First-principles data

Formula & Space group & Case & Functional & Result \\
\hline
Zn$_{3}$Ga$_{2}$Si$_{3}$N$_{8}$ & No. 35 & - & r2SCAN+D3(BJ)-ATM & calculated widest gap near the Fermi level 0.832 eV; calculated gap between filled and empty levels 0.832 eV \\
2H-barium nickel trioxide(11$\bar{2}$0) surface & - & 8.4 Å thick & vdW-DF2 & electron affinity 4.59 eV \\
CoPtB$_{2}$ & No. 12 & - & r2SCAN & mean distance from Pt to its 7 nearest neighbours 2.332 Å \\
TiNi$_{2}$ & No. 194 & - & PET-OMat-S (machine-learned potential) & shear modulus (Hill average) 64.26 GPa; Young's modulus (Hill average) 172.6 GPa; elastic constant C11 300.1 GPa; elastic constant C12 125.4 GPa; elastic constant C13 120.4 GPa; elastic constant C33 312.6 GPa \\